[SCAN+rVV10] Ag6P2Te7S in Pm (remark: doubtful: it includes the strain energy of another functional's geometry): formation energy referenced to the Pmn21 phases of Ag3PS4 and Ag3PTe4 = 9.836 meV atom⁻¹